## o-HfO<sub>2</sub> [Pca2<sub>1</sub>, #29]
SevenNet-l3i5+D3(BJ) (machine-learned potential) results
energy relative to the P21/c phase: 18.87 meV atom⁻¹